Computed values

1. Al2As4In3Sb [R3m], cell parameters taken from Ga3Al2As4Sb: AM05 DOS within ~0.2 eV of E_F 0.058 states/eV per atom
2. HfN3Ti2 [Immm]: hybrid DFT (HSE06) θ_D from the mean sound velocity 699.2 K
3. Mg2LaCuP3 [P63/mmc]: DFT (r2SCAN) ΔH_f -0.83 eV/atom
4. Mo2NTa [C2/m]: r2SCAN+rVV10 DOS within ~0.2 eV of E_F 0.493 states/eV per atom, Fermi-surface average of v_F 5.285 10⁵ m/s
5. Ba4CaTe5 [I4/mmm], +2.4% biaxial strain in (110), no Poisson relaxation: PET-OMat-S (machine-learned potential) lowest optical-branch frequency at the BZ center (negative for an imaginary mode) -32.48 cm⁻¹
6. TeZn, sheared by +4.5% between the [110] and [001] axes: DFT (PBEsol) (remark: doubtful) static ε_r 11.6 [lab value: unstrained TeZn (F-43m): static permittivity = 10.1 (300 K)]
7. Cu2GeNi2 [P-3m1]: DFT (LDA) DOS within ~0.2 eV of E_F 0.552 states/eV per atom
8. BiCsS2 [R3m]: DFT (PBEsol) (remark: without LO-TO splitting) highest-frequency Γ mode without LO–TO splitting 249 cm⁻¹